Simulation summary

Q: What does r2SCAN+rVV10 give for the (011)-oriented head-to-tail 90° domain wall in the Pca21 phase of ZrO₂ (a twin that exchanges b and c, by the operation (a,c,b))?
A: The average length of the bonds formed by Zr within a ferroelectric domain is 2.160 angstrom, the avg. Zr bond length, DW region is 2.167 angstrom and the average bond distance around Zr in the transition state of domain-wall migration is 2.182 angstrom.

Q: What does r2SCAN+rVV10 give for the (011)-oriented head-to-tail 90° domain wall in the Pca21 phase of Hf₀.₇₅Zr₀.₂₅O₂ (a twin that exchanges b and c, by the operation (-a,c,b), cations ordered with one Zr in each 12-atom cell)?
A: The average length of the bonds formed by Zr within a ferroelectric domain is 2.158 angstrom, the average length of the bonds formed by Hf within a ferroelectric domain is 2.143 angstrom, the avg. Hf bond length, DW region is 2.164 angstrom, the avg. Zr bond length, DW region is 2.156 angstrom, the average bond distance around Zr in the transition state of domain-wall migration is 2.204 angstrom and the average bond distance around Hf in the transition state of domain-wall migration is 2.165 angstrom.

Task: estimate the r2SCAN+rVV10 result for a SrTiO₃/BaZrO₃ superlattice (perovskite structure, (110) orientation) (3 and 1 cation planes in turn, stress-free, space group Pmc21) (remark: not checked against measurements).
Answer: average bond length dav of Zr 2.068 angstrom, minimum bond length around Zr 2.026 angstrom, effective coordination number of Zr 6, maximum Zr displacement from the ideal position 0.05 angstrom and maximum O displacement from the ideal position 0.27 angstrom

Q: What does r2SCAN+rVV10 give for a 180° domain wall on the (010) plane of Pca2_1 Zr₀.₉₆₄Si₀.₀₃₆O₂ (inverted tetragonal order, polar layers lined up across the wall, wall region of Pbca type, single disorder realization, 168 sites)?
A: The average length of the bonds formed by Zr within a ferroelectric domain is 2.167 angstrom, the average length of the bonds formed by Si within a ferroelectric domain is 1.744 angstrom and the avg. Zr bond length, DW region is 2.159 angstrom.